Compound & Space group & System & Theory & Remark & Result \\
\hline
Ta5WCo4 & No. 123 & lattice fixed to that of Ta5WMo4 & AM05 & - & density of states within about 0.2 eV of the Fermi level 0.912 states/eV per atom; spin polarisation near the Fermi level 26.67 %; largest spin moment on one atom 1.535 μB \\
CuFeS2 & No. 115 & - & WC & doubtful & density of states within about 0.2 eV of the Fermi level 0.887 states/eV per atom; mean Fermi velocity 3.230 10⁵ m/s \\
Ti3Nb2C4 & No. 12 & - & DFT-PBEsol & - & density of states within about 0.2 eV of the Fermi level 0.352 states/eV per atom \\
IrAgCu2Ga4 & No. 156 & - & DFT-r2SCAN & - & density of states within about 0.2 eV of the Fermi level 0.216 states/eV per atom \\
Fe5Al4Si & No. 123 & - & rev-vdW-DF2 & - & density of states within about 0.2 eV of the Fermi level 1.015 states/eV per atom; spin polarisation near the Fermi level -50.60 %; largest spin moment on one atom 0.680 μB \\
Fe6CSi2 & P-62m & no spin & DFT-r2SCAN & - & density of states within about 0.2 eV of the Fermi level 1.358 states/eV per atom; energy relative to the ferromagnetic start 565.7 meV per Fe atom \\
TaCoNiGa & No. 216 & - & BLYP & - & density of states within about 0.2 eV of the Fermi level 1.037 states/eV per atom; mean Fermi velocity 2.114 10⁵ m/s \\
AgAl4 & No. 166 & uniaxial strain ∥ [1-100]: -2.4% & DFT-r2SCAN & - & density of states within about 0.2 eV of the Fermi level 0.287 states/eV per atom; energy relative to the unstrained cell 3.180 meV/atom; uniaxial stress, positive in tension -2.828 GPa \\
Zr3Mo3Ge2Si & No. 189 & lattice fixed to that of Zr3Ru3Ge2Si & DFT-PBEsol & - & density of states within about 0.2 eV of the Fermi level 1.005 states/eV per atom \\
Pb2CuO2Cl2 & No. 139 & - & GAM & - & density of states within about 0.2 eV of the Fermi level 0.158 states/eV per atom \\
U2RuC2 & No. 139 & - & DFT-PBEsol & - & density of states within about 0.2 eV of the Fermi level 1.559 states/eV per atom; spin polarisation near the Fermi level 10.49 %; elastic constant C11 290.5 GPa; elastic constant C12 194.0 GPa; elastic constant C13 105.5 GPa; elastic constant C33 409.6 GPa \\
1T-HfTe2 & No. 164 & applied [11-20]–[0001] shear of +2.4% & r2SCAN+D3(BJ) & - & density of states within about 0.2 eV of the Fermi level 0.162 states/eV per atom; mean Fermi velocity 3.650 10⁵ m/s; energy relative to the unstrained cell 0.733 meV/atom; shear stress 0.326 GPa \\